We ran PBEsol (partly with r²SCAN force constants) + T-matrix on Co incorporated on the C sublattice (Co_C) in 4H-carborundum (4H, C k site, -1 charge state, off-center Co, resembling a vacancy–interstitial pair) (remark: not checked against measurements; the defect's scattering is probably a little low; a weak resonance can come from the cell's size; from a small supercell, whose images affect the defect strongly) and found that its resonant frequency of phonon–defect scattering is 4.6 THz.
We ran HSE06 (partly with r²SCAN force constants) + T-matrix on a F interstitial defect (F_i) in diamond (carbon) (defect charge of +1) (remark: not checked against measurements; from a small supercell, whose images affect the defect strongly; rough, as an atom is too loosely held to be harmonic) and found that its resonant frequency of phonon–defect scattering is 2.3 THz.
When interstitial H in diamond cubic Si (Fd-3m) (charge -1) is calculated with HSE06 (partly with r²SCAN force constants) + T-matrix (remark: not checked against measurements; from a small supercell, whose images affect the defect strongly), the resonant frequency of phonon–defect scattering is 3.3 THz.
When Br on O's site in MgO (Fm-3m) (charge +1) is calculated with HSE06 (partly with r²SCAN force constants) + T-matrix (remark: not checked against measurements; the defect's scattering is probably a little low; a weak resonance can come from the cell's size), the resonant frequency of phonon–defect scattering is 5.1 THz.